Calculated properties

Task: estimate the PBEsol on HSE06 geometries result for the model's 8 Ge atoms bonded to two Ge and two O in the Ge in a stack of GeO2 layer on the (001) surface of germanium (remark: atoms' shifts narrowly missed their lab check; one small model of the interface).
Answer: average initial-state binding-energy shift ΔE_B of the Ge 2p level from its mean in the germanium interior 0.12 eV, initial-state Ge 2p XPS shift (minimum, referenced to the average peak position inside the Ge) 0.02 eV and maximum initial-state Ge 2p core-level shift relative to the mean line inside the Ge 0.24 eV